According to DFT-HSE06, Ru2Si [Fm-3m, cubic] (at 8 gigapascals) has a lowest zone-center optical phonon frequency (negative if imaginary) of 175.7 1/cm.